With DD-r²SCAN, we obtain for Al on Si's site next to vanadium (V, which isn't a vacancy) on Si's site in 4H-SiC (P63mc) (in its lowest form at each charge) (remark: the pair may not be bound; not checked against measurements) a transition level above valence band (-1/-2) of 2.68 eV, a pressure coefficient of the transition level's height above the valence band (-1/-2) of 17 meV/GPa and a pressure coefficient of the transition level's depth below the conduction band (-1/-2) of -14 meV/GPa. With hybrid DFT (HSE06), we obtain for vanadium (V, which isn't a vacancy) on B's site in BN (F-43m) (net spin 0 μB at charge +2 and 1 μB at charge +1) a transition level above valence band (+2/+1) of 0.24 eV and a transition level below conduction band (+2/+1) of 5.55 eV. With DD-r²SCAN, we obtain for the La_Hf–W_Hf center in ordered Hf0.5Zr0.5O2 (Pc) (ordered alloy, lowest-energy configuration for each charge state) (remark: not checked against measurements) a transition level above valence band (+1/0) of 3.53 eV, a pressure coefficient of the transition level's height above the valence band (+1/0) of 5 meV/GPa and a pressure coefficient of the transition level's depth below the conduction band (+1/0) of 9 meV/GPa. Calculations on the Cd_Ga–Mg_Ga center in α-gallium nitride (total magnetic moment 2 μB for q = 0 and 1 μB for q = -1) with DFT (r2SCAN) (remark: this method missed its lab check) yield a transition level above valence band (0/-1) of 0.20 eV and a transition level below conduction band (0/-1) of 2.17 eV. With hybrid DFT (HSE06), we obtain for Pb_Zn in cubic zinc selenide (lowest-energy configuration for each charge state) (remark: not checked against measurements) a transition level above valence band (+1/0) of 0.89 eV, a pressure coefficient of the transition level's height above the valence band (+1/0) of 13 meV/GPa and a pressure coefficient of the transition level's depth below the conduction band (+1/0) of 59 meV/GPa. With hybrid DFT (HSE06), we obtain for the Vac_As–H_i center in zinc-blende gallium arsenide (net magnetization 0 μB (q = +2), 1 μB (q = +1), metastable geometry for q = +1) (remark: one charge is never the lowest (negative U)) a transition level above valence band (+2/+1) of 0.80 eV and a transition level below conduction band (+2/+1) of 0.55 eV. Calculations on Sr interstitial in a-Si2N2O (lowest-energy site per supercell, averaged over supercells) with PBEsol on r²SCAN geometries (remark: not checked against measurements; a learned potential made the glass; the guest binds to a flaw of the glass in some cells) yield a transition level above valence band (+2/0) of 1.47 eV. With hybrid DFT (HSE06), we obtain for the In_Hf–Lu_Hf center in monoclinic hafnium oxide (net magnetization 1 μB (q = -1), 0 μB (q = -2), metastable geometry for q = -2) (remark: one charge is never the lowest (negative U); the pair isn't bound at some charges) a transition level above valence band (-1/-2) of 0.98 eV and a transition level below conduction band (-1/-2) of 4.74 eV. Calculations on Pb on Ga's site in zinc-blende GaSb (F-43m) with G₀W₀@r²SCAN + r²SCAN+rVV10 relaxation energies (remark: an unsure finite-size correction; spin-orbit coupling matters here, and is left out; not converged with the cell's size; not checked against measurements) yield a transition level above valence band (+1/0) of 0.88 eV. With hybrid DFT (HSE06), we obtain for Ar_i in FeSi-type ruthenium monosilicide (P213) (remark: an unsure finite-size correction; a lower state may be missing; spin-orbit coupling matters here, and is left out; the carriers may be the host's own; may be too deep; a less sure level; a level near a band edge may be too shallow; a charge may not be stable; this method missed its lab check) a transition level above valence band (+2/+1) of 0.26 eV, a transition level below conduction band (+2/+1) of 0.48 eV, a transition level above valence band (+1/0) of 0.31 eV and a transition level below conduction band (+1/0) of 0.43 eV. Calculations on Si-site In in free-standing WSi2N4 single layer with hybrid DFT (HSE06) (remark: an unsure charge correction; such values missed their lab check) yield a transition level above valence band (-1/-2) of 2.72 eV, a transition level below conduction band (-1/-2) of -0.09 eV and a transition level relative to the vacuum level (-1/-2) of -2.76 eV. Calculations on a vanadium substitutional on tantalum in orthorhombic tantalum(V) nitride (occupying 8f with 6 N neighbours at an average 2.09 Å) with r²SCAN with HSE06 band edges (remark: less sure for a partly filled d or f shell; a charge may not be stable; this method missed its lab check) yield a transition level above valence band (0/-1) of 1.69 eV, a transition level below conduction band (0/-1) of 0.58 eV, a transition level above valence band (-1/-2) of 1.88 eV and a transition level below conduction band (-1/-2) of 0.39 eV. Calculations on the Al_Si–H_i center in alpha-quartz silica (total magnetic moment 1 μB for q = +1 and 0 μB for q = 0) with HISS (remark: this method missed its lab check) yield a transition level above valence band (+1/0) of 0.70 eV and a transition level below conduction band (+1/0) of 8.27 eV. With hybrid DFT (HSE06), we obtain for Bi_Ga in luzonite Ga0.75Al0.25As (P-43m) (atomically ordered alloy) (remark: spin-orbit coupling matters here, and is left out) a transition level above valence band (+2/+1) of 0.38 eV, a transition level below conduction band (+2/+1) of 1.29 eV, a transition level above valence band (+1/0) of 0.85 eV and a transition level below conduction band (+1/0) of 0.82 eV. Calculations on Ir_i in sapphire (alumina) (lowest-energy configuration for each charge state) with DFT (r2SCAN) (remark: the same atoms are lower as another defect; not checked against measurements) yield a transition level above valence band (+3/+2) of 3.37 eV, a pressure coefficient of the transition level's height above the valence band (+3/+2) of -5 meV/GPa and a pressure coefficient of the transition level's depth below the conduction band (+3/+2) of 55 meV/GPa. With DD-RSH-CAM, we obtain for N_O in tungsten trioxide (P21/c) (4e position, CN = 2 (W), average neighbour distance 1.97 Å) (remark: a charge may not be stable; the carriers may be the host's own; this method missed its lab check) a transition level above valence band (+6/+5) of 1.03 eV and a transition level below conduction band (+6/+5) of 2.83 eV. Calculations on As on O's site in tetragonal PbTiO3 (P4mm) (on the 1b site with 1 Ti neighbours at a mean 1.76 Å) with r²SCAN with HSE06 band edges (remark: an unsure finite-size correction; the host's gap is unsure; this method missed its lab check) yield a transition level above valence band (+7/+5) of 0.41 eV and a transition level below conduction band (+7/+5) of 2.65 eV. With r²SCAN+rVV10, we obtain for In-site Nb in free-standing InSe single layer (remark: such values missed their lab check) a transition level above valence band (+2/+1) of -0.30 eV, a transition level below conduction band (+2/+1) of 2.37 eV, a transition level relative to the vacuum level (+2/+1) of -6.57 eV, a transition level above valence band (+1/0) of 0.58 eV, a transition level below conduction band (+1/0) of 1.49 eV and a transition level relative to the vacuum level (+1/0) of -5.69 eV. With rev-vdW-DF2, we obtain for F on S's site beside a vacancy of S across the layer in free-standing monolayer 2H-WS2 (remark: the same atoms are lower as another defect; such values missed their lab check) a transition level above valence band (+1/0) of 0.72 eV, a transition level below conduction band (+1/0) of 1.14 eV, a transition level relative to the vacuum level (+1/0) of -5.21 eV, a transition level above valence band (0/-1) of 1.69 eV, a transition level below conduction band (0/-1) of 0.17 eV and a transition level relative to the vacuum level (0/-1) of -4.24 eV. With HISS, we obtain for Pt on Mg's site in MgO (Fm-3m) (net spin 0 μB at charge +2 and 1 μB at charge +1) (remark: this method missed its lab check) a transition level above valence band (+2/+1) of 3.26 eV and a transition level below conduction band (+2/+1) of 4.55 eV. With DFT (r2SCAN), we obtain for As_O in monoclinic zirconia (P21/c) (at the O site with 3 Zr neighbors (average distance 2.09 Å), spin moment 0 μB in the +1 charge state and 1 μB in the 0 charge state, with the +1 charge state in a metastable structure) (remark: it has rearranged away from the named sites; one charge is never the lowest (negative U); this method missed its lab check) a transition level above valence band (+1/0) of 2.82 eV and a transition level below conduction band (+1/0) of 1.33 eV. With HSE06 + a hydrogenic model with r²SCAN's band mass, we obtain for interstitial Ag in MgZnSe2 (P-4m2) (an ordered alloy) (remark: a lower state may be missing; not converged with the cell's size; less sure for a partly filled d or f shell; the host's gap may be too narrow; this method missed its lab check) a transition level above valence band (+1/0) of 2.90 eV and a transition level below conduction band (+1/0) of 0.04 eV. Calculations on O_i in ordered Mg0.75Cd0.25Te (P-43m) (atomically ordered alloy) with hybrid DFT (HSE06) (remark: a lower state may be missing; spin-orbit coupling matters here, and is left out; the host's gap may be too narrow; this method missed its lab check) yield a transition level above valence band (+1/0) of 0.17 eV, a transition level below conduction band (+1/0) of 2.59 eV, a transition level above valence band (0/-2) of 1.40 eV and a transition level below conduction band (0/-2) of 1.36 eV. With G₀W₀@r²SCAN + r²SCAN+rVV10 relaxation energies, we obtain for Pb_Cd in wurtzite cadmium sulfide (P63mc) (remark: spin-orbit coupling matters here, and is left out; not converged with the cell's size; not checked against measurements) a transition level above valence band (+2/+1) of 0.56 eV and a transition level above valence band (+1/0) of 0.98 eV. Calculations on B on Si's site next to a vacancy of N in beta-Si3N4 (P63/m) (on the N site with 3 Si neighbours at a mean 1.73 Å, net spin 0 μB at charge +2 and 1 μB at charge +1) with DFT (r2SCAN) (remark: one charge is never the lowest (negative U); this method missed its lab check) yield a transition level above valence band (+2/+1) of 0.82 eV and a transition level below conduction band (+2/+1) of 4.17 eV. Calculations on one additional Co atom in an amorphous SiOₓ network with x = 1.75 (lowest-energy site per supercell, averaged over supercells) with r²SCAN+rVV10 on r²SCAN geometries (remark: not checked against measurements; the glass is a bond-switching model; charge or spin leaves the guest in some cells; inside a band) yield a transition level above valence band (+3/+2) of -1.01 eV. Calculations on an extra W atom in organosilicate glass (SiCOH) with one methyl group to each Si (mean over cells' lowest sites) with DFT (r2SCAN) (remark: not checked against measurements; the glass is a bond-switching model) yield a transition level above valence band (+2/+1) of 0.94 eV and a transition level above valence band (+1/0) of 2.31 eV. With DD-RSH-CAM, we obtain for interstitial Co in rhombohedral BaTiO3 (R3m) (remark: a lower state may be missing; less sure for a partly filled d or f shell; this method missed its lab check) a transition level above valence band (+3/+2) of 1.98 eV, a transition level below conduction band (+3/+2) of 3.21 eV, a transition level above valence band (+2/+1) of 3.90 eV, a transition level below conduction band (+2/+1) of 1.29 eV, a transition level above valence band (+1/-1) of 4.15 eV and a transition level below conduction band (+1/-1) of 1.04 eV. Calculations on Be_Mg in magnesium aluminate spinel (Fd-3m) with r²SCAN with HSE06 band edges + a polaron self-interaction correction (remark: the host's gap may be too narrow) yield a transition level above valence band (+1/0) of 1.16 eV and a transition level below conduction band (+1/0) of 6.02 eV. With DD-r²SCAN, we obtain for Vac_Si in zirconium silicate (I41/amd) (net magnetization 0 μB (q = -2), 1 μB (q = -3), metastable geometry for q = -3) (remark: one charge is never the lowest (negative U)) a transition level above valence band (-2/-3) of 6.39 eV and a transition level below conduction band (-2/-3) of 1.29 eV. With HISS, we obtain for a vanadium substitutional on zinc in sphalerite (zinc sulfide) (total magnetic moment 2 μB for q = +1 and 3 μB for q = 0) (remark: this method missed its lab check) a transition level above valence band (+1/0) of 1.79 eV and a transition level below conduction band (+1/0) of 2.14 eV. Calculations on one additional Ni atom in an amorphous SiO2 network carrying one OH group per six Si atoms (lowest-energy site per supercell, averaged over supercells) with HSE06 on r²SCAN geometries (remark: not checked against measurements; the glass is a bond-switching model) yield a transition level above valence band (+2/+1) of 2.71 eV, a transition level above valence band (+1/0) of 4.55 eV and a transition level above valence band (0/-1) of 5.94 eV.